DFT results

According to rVV10, a sheet of monoclinic tantalum molybdenum selenide TaMo3Se8 (space group Cm) (1-layer slab) has a density of states within about 0.2 eV of the Fermi energy of 0.441 states/eV per atom.
According to RPBE, GeSiCSn (space group P3m1) has a density of states within about 0.4 eV of the Fermi energy of 0.069 states/eV per atom.
At the GGA-PBEsol level, tetragonal Ir-Cu-Al compound IrCuAl2(110) surface (space group P4/mmm) (t_film = 8.4 Å) shows a surface formation energy of 1.6 J/m².
According to GGA-PBEsol, cubic hafnium nickel germanide Hf4Ni7Ge6 (space group Im-3m) has a density of states within about 0.4 eV of the Fermi energy of 0.737 states/eV per atom.
According to GGA-PBE, a sheet of orthorhombic ordered Sn0.5Ge0.5Se (space group Pmc2_1) (number of layers: 2) (remark: doubtful) has an ionization potential (IP) of 4.1 eV.
According to AM05, A15 Nb3Au has a density of states within about 0.4 eV of the Fermi energy of 1.151 states/eV per atom.
According to GGA-PBE, the C_{S} defect in rhombohedral ordered PbTe0.5S0.5 (space group R-3m) (-1.5% (0001) biaxial strain ({111} of the parent cubic lattice), 1 out of 7 replaced) (remark: doubtful) has a total spin moment m_s of the cell of 0.495 μ_B and a highest spin magnetic moment among all atomic sites of 0.074 μ_B.
At the DFT-LDA level, trigonal cobalt nickel silicide Co2NiSi6(11-20) surface (space group P-3m1) (t_film = 5.7 Å) shows an E_vac − E_F of 4.9 eV.